| compound | symmetry | case | method | remark | result |
|---|---|---|---|---|---|
| barium strontium chromium oxide (Ba2SrCr2O8) | R3m | - | SOGGA | - | DOS within ~0.4 eV of EF 0.392 states/eV per atom; degree of spin polarisation around EF 97.85 %; highest spin moment of any atom 0.920 μ_B |
| tantalum silicide (TaSi2) | P3112 | substitutional Sn on the Ta site, substitution level 1/9 | PBEsol | - | DOS within ~0.4 eV of EF 0.321 states/eV per atom |
| V13Mo3 intermetallic | Amm2 | neutral Mo vacancy (next to 3 Mo and 11 V), 32 atoms per supercell | HSEsol | - | DOS within ~0.4 eV of EF 0.980 states/eV per atom |
| hafnium germanide (Hf3Ge2) | P4/mbm | substitutional Na on the Hf site (4-fold site), substitution level 1/18 | PBEsol | - | DOS within ~0.4 eV of EF 0.578 states/eV per atom |
| Cu3In2 intermetallic | P-3m1 | neutral Cu vacancy (11-fold site), 45 atoms per supercell | vdW-DF2 | - | DOS within ~0.4 eV of EF 0.216 states/eV per atom |
| Ca3Mg3In8 intermetallic | C2/m | neutral O interstitial, 28 atoms per supercell | r2SCAN | - | DOS within ~0.4 eV of EF 0.299 states/eV per atom |
| Au5SiSb | P4/mmm | neutral Sb interstitial, 28-atom cell | LAK | - | DOS within ~0.4 eV of EF 0.305 states/eV per atom |
| NbW5Mo2 intermetallic | I4/mmm | neutral Nb-on-Mo antisite defect, 32 atoms per supercell | r2SCAN | - | DOS within ~0.4 eV of EF 0.410 states/eV per atom |
| rhenium phosphide (Re3P4) | P-1 | neutral P vacancy (next to 5 Re), 35 atoms per supercell | TM | - | DOS within ~0.4 eV of EF 0.438 states/eV per atom |
| Ca2ZnGa3Al4 intermetallic | P-4m2 | neutral interstitial Ga, 30 atoms per supercell | HISS | - | DOS within ~0.4 eV of EF 0.212 states/eV per atom |
| Ta | Im-3m | - | BEEF-vdW | - | DOS within ~0.4 eV of EF 1.349 states/eV per atom |
| MgCu5 intermetallic | F-43m | neutral Mg-on-Cu antisite defect (6-fold site), 48 atoms per supercell | r2SCAN+D4 | - | DOS within ~0.4 eV of EF 0.345 states/eV per atom |
| MoPd9Ag2 intermetallic | P4/mmm | substitutional Au on the Pd site (site 1 of 4), substitution level 1/18 | vdW-DF-cx | - | DOS within ~0.4 eV of EF 1.018 states/eV per atom |
| zirconium nickel silicide (Zr2NiSi3) | Fmmm | - | r2SCAN+SOC | - | DOS within ~0.4 eV of EF 0.260 states/eV per atom |
| Hf4BN2 | Cmcm | substitutional O on the N site, substitution level 1/12 | HSE06 | - | DOS within ~0.4 eV of EF 0.242 states/eV per atom |
| hafnium cobalt antimonide (Hf2CoSb) | P21/m | - | PBEsol | - | DOS within ~0.4 eV of EF 0.697 states/eV per atom |
| Ge3Si8C | Cm | neutral Ge vacancy (next to 2 Ge and 2 Si), 36-atom cell | r2SCAN+SOC | - | DOS within ~0.4 eV of EF 0.102 states/eV per atom |
| Pt2S2SeTe | Cm | - | r2SCAN | - | DOS within ~0.4 eV of EF 0.186 states/eV per atom |
| W2Ir9Ni intermetallic | P4/mmm | neutral W vacancy, 48 atoms per supercell | r2SCAN+rVV10 | - | DOS within ~0.4 eV of EF 0.803 states/eV per atom |
| Z phase (NbCrN) | - | neutral interstitial N, 24 atoms per supercell | OFR2 | - | DOS within ~0.4 eV of EF 0.448 states/eV per atom |
| HfTaNb intermetallic | P3m1 | neutral Nb-on-Ta antisite defect, 27 atoms per supercell | HSE06 | - | DOS within ~0.4 eV of EF 0.998 states/eV per atom |
| Mg2AuZn3 intermetallic | R-3m | substitutional Pb on the Mg site, with 12.5% lead | OFR2 | doubtful | DOS within ~0.4 eV of EF 0.283 states/eV per atom |
| PtAu2Zn intermetallic | P4/mmm | substitutional In on the Au site, substitution level 1/16 | HSE06 | - | DOS within ~0.4 eV of EF 0.170 states/eV per atom |
| Pt3S4Te2 | C2/m | substitutional Bi on the Te site, substitution level 1/6 | rVV10 | - | DOS within ~0.4 eV of EF 0.288 states/eV per atom |
| Co4Cu5AgAl4 intermetallic | P-1 | - | r2SCAN | - | DOS within ~0.4 eV of EF 0.606 states/eV per atom |
| HfZrCS | P63mc | I substituting for S, 1 in 8 | HSE06 | doubtful | DOS within ~0.4 eV of EF 0.218 states/eV per atom |
| Y4CuSn8 intermetallic | Pmm2 | - | vdW-DF2 | doubtful | DOS within ~0.4 eV of EF 0.392 states/eV per atom |
| Y2RuNiGa4 intermetallic | Amm2 | - | r2SCAN | - | DOS within ~0.4 eV of EF 0.567 states/eV per atom |
| Zr2Ir2CoNiAl2 | P-4m2 | - | r2SCAN | - | DOS within ~0.4 eV of EF 0.453 states/eV per atom; degree of spin polarisation around EF 31.96 %; highest spin moment of any atom 1.480 μ_B |
| copper aluminum telluride (Cu3AlTe4) | I-42m | neutral Cu vacancy (site 1 of 2), 32 atoms per supercell | HSE06 | - | DOS within ~0.4 eV of EF 0.527 states/eV per atom |
| potassium iron oxide (KFeO3) | R-3m | - | LDA | - | DOS within ~0.4 eV of EF 0.384 states/eV per atom |
| lanthanum scandium rhodium silicide (LaScRhSi2) | I-4m2 | substitutional Sn on the Si site, substitution level 1/10 | HSE06 | - | DOS within ~0.4 eV of EF 0.320 states/eV per atom |